First-principles data

Calculations on the point defect Sb_As in cubic BAs (F-43m, cubic) (neutral) with r2SCAN yield a Sb–B distance to the 4 nearest B neighbors of 2.20 Å and a harmonic antimony–boron stretch constant for the 4 closest boron atoms of 9.8 eV/Å².
Calculations on an O atom (neighbours Ga at 1.96 Å (which has 4 O), Ga at 2.00 Å (3 O), Ga at 2.11 Å (4 O), Ga at 2.14 Å (5 O); 3.16 Å from the defect) at an O vacancy holding one H (charge 0; as H on metal; the missing O was bonded to 2 Ga and 2 Zn; nearest metals Zn at 1.7 Å, Ga at 2.1 Å, Zn at 2.4 Å, Ga at 2.5 Å and Ga at 3.5 Å) in amorphous Ga-Zn oxide (Ga:Zn = 2:1) with r2SCAN (remark: a learned potential made the glass; this form is never the stable one in HSE06) yield a local s spin magnetization inside the PAW sphere of 0.016 electrons and an on-site p spin magnetisation within the PAW radius of 0.081 electrons.
With r2SCAN+rVV10 + spin-orbit coupling, we obtain for a single C-for-Cl substitution in a free-standing monolayer of beta-ZrNCl (remark: such values missed their lab check) a (+/2+) CTL above the VBM of 0.19 eV, a (+/2+) CTL below the CBM of 2.00 eV, a (+2/+1) charge transition level relative to the vacuum level of -6.75 eV, a (0/+) CTL above the VBM of 1.48 eV, a (0/+) CTL below the CBM of 0.71 eV and a (+1/0) charge transition level relative to the vacuum level of -5.46 eV.
Calculations on a two-dimensional α-type In2Se3 monolayer (at +2% biaxial strain, relaxed from a polar start, fourfold metal below and sixfold above) with LDA (remark: not checked against measurements) yield a VB edge position relative to E_vac on the upper side of -6.599 eV and a conduction-band minimum (CBM) measured from the upper-surface vacuum level of -5.917 eV.
Calculations on a free pair of neutral cesium and thallium atoms (lowest electronic state found, spin-unrestricted) with scalar-relativistic r2SCAN yield a twice the total spin projection (2S_z) at 0.4 Å of 2, a twice the total spin projection (2S_z) at 0.45 Å of 2, a twice the total spin projection (2S_z) at 0.5 Å of 2, a twice the total spin projection (2S_z) at 0.7 Å of 2, a twice the total spin projection (2S_z) at 0.8 Å of 4 and a twice the total spin projection (2S_z) at 0.9 Å of 2.
Calculations on interstitial H in 2H-WS2 (P63/mmc) (2H polytype, at the measured lattice, charge 0, Cs symmetry, atom: the defect's H, with 1 S as neighbours) with r2SCAN yield an Einstein frequency along the stiffest axis (all other atoms fixed) of 1805 cm-1, an Einstein wavenumber along the intermediate principal axis (all other atoms fixed) of 647 cm-1 and an Einstein wavenumber along the softest principal axis (all other atoms fixed) of 565 cm-1.
Calculations on gaseous AlF2(NH2) (name: amidodifluoroaluminium) with binary-encounter-Bethe (BEB) theory on Hartree-Fock orbitals with an ωB97M-V threshold (remark: not checked against measurements) yield a maximum total ionisation cross section by electron impact of 6.41 Å² and an electron energy E_max at peak ionization cross section of 98 eV.
With r2SCAN-D4//ωB97X-D3(BJ), we obtain for the gas-phase dissociative ionization e⁻ + IrCp(C2H4) → IrCp + C2H4⁺ + 2 e⁻ (remark: not checked against measurements) a thermodynamic threshold energy at 0 K of 13.16 eV.